Calculated properties

[r²SCAN+rVV10] pyrite-type manganese ditelluride in #205: rms displacement along one axis at 298 K (Mn) = 0.115 Å, rms displacement along one axis at 298 K (Te) = 0.099 Å
[r²SCAN] La3SbO3 in #12: rms displacement along one axis at 298 K (La) = 0.083 Å, rms displacement along one axis at 298 K (Sb) = 0.092 Å, rms displacement along one axis at 298 K (O) = 0.098 Å
[r²SCAN] LiNbO3-type zinc metagermanate in #161: rms displacement along one axis at 298 K (Zn) = 0.074 Å, rms displacement along one axis at 298 K (Ge) = 0.053 Å, rms displacement along one axis at 298 K (O) = 0.068 Å
[r²SCAN+rVV10] cesium barium uranium selenide Cs3Ba2USe6 in #12: rms displacement along one axis at 298 K (Cs) = 0.161 Å, rms displacement along one axis at 298 K (Ba) = 0.116 Å, rms displacement along one axis at 298 K (U) = 0.093 Å, rms displacement along one axis at 298 K (Se) = 0.118 Å
[r²SCAN+U] manganese tantalum molybdenum oxide MnTaMoO6 in #102: rms displacement along one axis at 298 K (Mn) = 0.077 Å, rms displacement along one axis at 298 K (Ta) = 0.069 Å, rms displacement along one axis at 298 K (Mo) = 0.063 Å, rms displacement along one axis at 298 K (O) = 0.078 Å
[r²SCAN] Ba3Hf2O7 in I4/mmm: rms displacement along one axis at 298 K (Ba) = 0.082 Å, rms displacement along one axis at 298 K (Hf) = 0.056 Å, rms displacement along one axis at 298 K (O) = 0.096 Å
[r²SCAN] intermetallic UPtGa in #189: rms displacement along one axis at 298 K (U) = 0.075 Å, rms displacement along one axis at 298 K (Pt) = 0.080 Å, rms displacement along one axis at 298 K (Ga) = 0.083 Å
[r²SCAN+U] melilite-type Sr2CoGe2O7: rms displacement along one axis at 298 K (Sr) = 0.101 Å, rms displacement along one axis at 298 K (Co) = 0.088 Å, rms displacement along one axis at 298 K (Ge) = 0.079 Å, rms displacement along one axis at 298 K (O) = 0.114 Å
[r²SCAN] lanthanum aluminum oxide La3AlO6 in #36: rms displacement along one axis at 298 K (La) = 0.073 Å, rms displacement along one axis at 298 K (Al) = 0.071 Å, rms displacement along one axis at 298 K (O) = 0.088 Å
[r²SCAN] Ba2Cu(PO4)2 in #12: rms displacement along one axis at 298 K (Ba) = 0.091 Å, rms displacement along one axis at 298 K (Cu) = 0.085 Å, rms displacement along one axis at 298 K (P) = 0.084 Å, rms displacement along one axis at 298 K (O) = 0.109 Å
[r²SCAN] CuFeCr4Se4S4 in #216: rms displacement along one axis at 298 K (Cu) = 0.112 Å, rms displacement along one axis at 298 K (Fe) = 0.083 Å, rms displacement along one axis at 298 K (Cr) = 0.079 Å, rms displacement along one axis at 298 K (Se) = 0.082 Å, rms displacement along one axis at 298 K (S) = 0.081 Å
[r²SCAN] lithium hexafluorogermanate in #136: rms displacement along one axis at 298 K (Li) = 0.123 Å, rms displacement along one axis at 298 K (Ge) = 0.076 Å, rms displacement along one axis at 298 K (F) = 0.104 Å
[r²SCAN+rVV10] nickel phosphorus triselenide in #12: rms displacement along one axis at 298 K (Ni) = 0.102 Å, rms displacement along one axis at 298 K (P) = 0.090 Å, rms displacement along one axis at 298 K (Se) = 0.098 Å
[r²SCAN+U] Fe3Al2Si3O12 in Cc: rms displacement along one axis at 298 K (Fe) = 0.086 Å, rms displacement along one axis at 298 K (Al) = 0.059 Å, rms displacement along one axis at 298 K (Si) = 0.055 Å, rms displacement along one axis at 298 K (O) = 0.071 Å
[r²SCAN] cubic sodium sulfide: rms displacement along one axis at 298 K (Na) = 0.130 Å, rms displacement along one axis at 298 K (S) = 0.108 Å
[r²SCAN] nickelphosphide (trinickel phosphide): rms displacement along one axis at 298 K (Ni) = 0.077 Å, rms displacement along one axis at 298 K (P) = 0.069 Å
[r²SCAN] Y3Sb5O12 in I-43m: rms displacement along one axis at 298 K (Y) = 0.080 Å, rms displacement along one axis at 298 K (Sb) = 0.077 Å, rms displacement along one axis at 298 K (O) = 0.093 Å
[r²SCAN] Ba2GeN2 in #64: rms displacement along one axis at 298 K (Ba) = 0.109 Å, rms displacement along one axis at 298 K (Ge) = 0.107 Å, rms displacement along one axis at 298 K (N) = 0.122 Å
[r²SCAN] silver manganese tin sulfide AgMnSnS4 in #74: rms displacement along one axis at 298 K (Ag) = 0.130 Å, rms displacement along one axis at 298 K (Mn) = 0.103 Å, rms displacement along one axis at 298 K (Sn) = 0.097 Å, rms displacement along one axis at 298 K (S) = 0.098 Å
[r²SCAN+U] tetragonal molybdenum dioxide: rms displacement along one axis at 298 K (Mo) = 0.051 Å, rms displacement along one axis at 298 K (O) = 0.069 Å
[r²SCAN] Ru2ZrSi in Fm-3m: rms displacement along one axis at 298 K (Ru) = 0.055 Å, rms displacement along one axis at 298 K (Zr) = 0.054 Å, rms displacement along one axis at 298 K (Si) = 0.073 Å
[r²SCAN] cubic Laves phase SrIr2: rms displacement along one axis at 298 K (Sr) = 0.083 Å, rms displacement along one axis at 298 K (Ir) = 0.083 Å
[r²SCAN] CuRhGeS4 in #74: rms displacement along one axis at 298 K (Cu) = 0.096 Å, rms displacement along one axis at 298 K (Rh) = 0.059 Å, rms displacement along one axis at 298 K (Ge) = 0.076 Å, rms displacement along one axis at 298 K (S) = 0.070 Å
[r²SCAN+rVV10] δ-rubidium lead iodide: rms displacement along one axis at 298 K (Rb) = 0.195 Å, rms displacement along one axis at 298 K (Pb) = 0.152 Å, rms displacement along one axis at 298 K (I) = 0.166 Å